| Compound | Space group | System | Theory | Remark | Result |
|---|---|---|---|---|---|
| Sr2Au4ZnGe3 | P-4m2 | neutral v_Ge (4-fold site), 30 atoms per supercell, pure elements as reference | DFT-PBEsol | - | formation energy 1.44 eV |
| In3AsS3 | Cm | - | DFT-PBEsol | - | formation energy -0.42 eV/atom |
| ordered ScTe0.5Se0.5 | R-3m | neutral Te_i, 28-atom host supercell | DFT-HSE06 | - | density of states within about 0.4 eV of the Fermi level 0.454 states/eV per atom |
| YMnAlS4 | Imma | - | DFT-HSE06 | not the ground state | largest spin moment on one atom 4.519 μB |
| palmierite-type Sr3V2O8 | - | Ce_Sr (6-fold site), site fraction 1/6 | DFT-PBEsol | - | substitution energy 0.75 eV |
| YBiC3N6 | R3c | - | DFT-HSE06 | - | density 3.725 g/cm³; mean distance to the nearest neighbour 1.420 Å; lattice constant a 6.602 Å; lattice constant c 29.62 Å; mean distance from Y to its 6 nearest neighbours 2.353 Å; mean distance from Bi to its 6 nearest neighbours 2.468 Å |
| SrV3O8 | C2/m | (100) surface, 12.9 Å film | DFT-r2SCAN | - | ionization energy 5.25 eV |
| HgSbTeI | Cm | (010) surface, 8.5 Å film | rVV10 | doubtful: it includes the strain energy of another functional's geometry | surface energy 0.41 J/m2 |
| (010) IrCuB surface | Fdd2 | thickness t = 9.9 Å | DFT-PBEsol | - | work function 5.31 eV |
| (110) Mg5Ni surface | P4/mmm | thickness t = 4.4 Å | r2SCAN+rVV10 | - | work function 3.56 eV |
| (110) simple cubic Po surface | - | thickness t = 11.7 Å | DFT-PBEsol | - | work function 4.50 eV |
| TaCoCuAl | F-43m | Mn_Co, site fraction 1/8 | AM05 | doubtful: the moment doesn't fit the electron count, so bands are partly filled on this k-mesh | net spin moment of the cell 1.269 μB; largest spin moment on one atom 0.446 μB |